Simulation summary

Q: What does SCAN give for an ultrathin sheet of Mo<sub>2</sub>Te<sub>2</sub>SeS (remark: doubtful)?
A: The electron affinity is 3.92 eV.